{"formula": "PtY₆As₂Se₃", "sg": "C2/m", "xc": "DFT (r2SCAN)", "N_4d(E_F) of Y in states/(eV·Y atom)": 0.73, "N_5d(E_F) of Pt in states/(eV·Pt atom)": 0.10, "N_4s(E_F) of As in states/(eV·As atom)": 0.003, "N_4p(E_F) of As in states/(eV·As atom)": 0.074, "N_4p(E_F) of Se in states/(eV·Se atom)": 0.077}
{"formula": "NiCo₂Sb₆", "sg": "P-31m", "xc": "DFT (r2SCAN)", "interband imaginary permittivity ε″ at 0.5 eV": 36, "interband imaginary permittivity ε″ at 0.75 eV": 28, "interband imaginary permittivity ε″ at 1 eV": 25, "interband imaginary permittivity ε″ at 1.25 eV": 25, "interband imaginary permittivity ε″ at 1.5 eV": 30, "interband imaginary permittivity ε″ at 2 eV": 39}